Computed values

PW6B95-D3(BJ)//ωB97X-D3(BJ) run on gas-phase formation of SiH2ClN(CH3)2 and SiHCl3 from SiH3N(CH3)2 and SiCl4 via ligand exchange (remark: not checked against measurements) finished: enthalpy of the singlet transition state relative to the separated reactants at 298 K = 126.8 kJ/mol
PBE0-D3(BJ) run on gas-phase reaction AlMe3 + H2O → AlMe2(OH) + CH4 (remark: not checked against measurements; the reactants first form a complex; the barrier from the reactants' complex may be much higher) finished: single-step enthalpy of the transition state relative to separated reactants at 298 K = -21.2 kJ/mol, entropy change from separated reactants to the transition state of one step (298 K, 1 bar) = -150 J/(mol K)